First-principles data

Crystal; Symmetry; Theory; DOS near EF (about ±0.2 eV) [states/eV per atom]; Degree of spin polarisation around EF [%]; C11 [GPa]; C12 [GPa]; C13 [GPa]; C33 [GPa]
Fe2Pd2Al; R-3m; hybrid DFT (HSE06); 0.427; -51.85; 218.3; 108.3; 89.40; 206.3